First-principles data

According to r2SCAN+rVV10, rhombohedral UHI2 (R3m, rhombohedral) has a formation energy per atom of -1.04 eV atom⁻¹.

At the r2SCAN level, monoclinic Sc8CoAg2 (C2/m, monoclinic) shows a nearest-neighbour Sc–Co distance of 2.62 Å and a nearest-neighbour Sc–Ag distance of 2.71 Å.